Calculated properties

According to GGA-PBEsol, AlCuInLiTe4 [I-4, no. 82] (remark: doubtful) has a static permittivity of 11.4.